DFT results

* cyclo[CCHCHCHCH] adsorbed on Ni-terminated δ-Ni2Si(100) (axes b < a < c) precovered with 15.3 Si per nm², lateral cell area: 1.05 nm²: rev-vdW-DF2 shortest bond from adsorbate C to surface Si 1.88 Å, longest C-C bond length within the adsorbate 1.50 Å, longest C-H bond length within the adsorbate 1.10 Å